r²SCAN gives triclinic Ta3WMo (P-1, #2) a computed bandgap energy of 0.00 eV.

HSE gives rhombohedral K2NiRh3F12 (R-3m, #166) a computed band gap in one spin channel of 3.63 eV.

r²SCAN predicts that monoclinic Cr2TiSe4 (C2/m, #12) has a J_s of 0.66 T and a DOS spin polarization at E_F of 100 %.

r²SCAN+rVV10 gives AgBi2SbTe4 (P2/m) a free-carrier plasma energy without interband screening of 6.25 eV, a smallest eigenvalue of the unscreened plasma frequency tensor of 6.03 eV, a lowest plasmon frequency of 15.76 eV, a plasmonic quality factor −ε_1/ε_2 at 633 nm of 0.52, a solar absorptance α_s (opaque) of 27 % and a visible light transmittance of a 10 nm film of 13 %.

r²SCAN predicts that orthorhombic KLiPu2O4 (Cmcm, #63) has a mean atomic volume of 15.6 Å3/atom.

r²SCAN gives orthorhombic MoPd5 (Cmmm, #65) (remark: metallic, and in good metals electrons carry most of the heat) a B/G of 2.40, a longitudinal wave speed c_L of 5.15 km s⁻¹, a shear wave velocity of 2.67 km s⁻¹, a v_m of 2.98 km s⁻¹, a θ_D of 361 K and a minimum lattice thermal conductivity κ_min of 0.96 W m-1 K-1.

r²SCAN predicts that tetragonal MgPd2PtB (P4/mmm, #123) has an ε_1 at 633 nm of -2.6 and an absorptive part ε_2 of the complex permittivity for 633 nm light of 31.

r²SCAN predicts that tetragonal La2Pd3P4 (P-4m2, #115) has a mean atomic volume of 19.0 Å3/atom.